{"compound": "IrAl", "space_group": "Pm-3m, cubic", "system": "Mo substituting for Ir at the (110) antiphase boundary, shift vector 1/2[1-11], laterally offset from the ideal fault structure", "method": "RPBE on r²SCAN geometries", "remark": "not checked against measurements; the reference site may not be converged; the guest's magnetic state differs between sites", "segregation energy at the site closest to the fault plane (negative = bound) [eV]": 0.500}
{"compound": "silicon carbide", "space_group": "P63mc, hexagonal", "system": "Ti substituting for Si at the (0001) stacking fault, (4,1) in Zhdanov notation,, 4H polytype, Zhdanov notation read towards the Si face, charge state 0", "method": "r²SCAN (VASP)", "remark": "not checked against measurements", "ΔE_seg = E(site nearest fault plane) − E(bulk cubic site) [eV]": 0.092, "segregation energy at the most favorable site near the fault (relative to the bulk cubic site, negative if bound) [eV]": 0.005}
{"compound": "O in place of one Co atom 0.9 Å below the Co/Si-terminated CoSi(100) surface", "system": "O relaxes off the site", "method": "rev-vdW-DF2", "remark": "this method missed its lab check on pure metals", "energy of segregation from the corresponding site 4.3 Å deep to this site (negative if favorable) [eV]": -2.42}
{"compound": "Al3Sc", "space_group": "Pm-3m", "system": "Ge on Al's site at the superlattice intrinsic stacking fault on (111), with a shift of 1/3[-1-12]", "method": "RPBE on r²SCAN geometries", "remark": "not checked against measurements", "segregation energy at the site closest to the fault plane (negative = bound) [eV]": -0.067}